First-principles data

hexagonal HgZnSe₂ (space group P6₃mc, hexagonal) was studied in MACE-MPA-0+D3(BJ) (machine-learned potential), where its formation energy equals -0.4 eV per atom.
Within PBE, monoclinic PbHgZn₂Te₄ (space group Cm, monoclinic) is found to have a volumetric mass density of 6.399 g cm⁻³, a mean NN distance of 2.754 Å, a length of lattice vector a of 16.31 Å, a lattice constant b of 4.456 Å, a unit-cell parameter c of 7.674 Å and a conventional unit cell angle β of 102.5 degrees.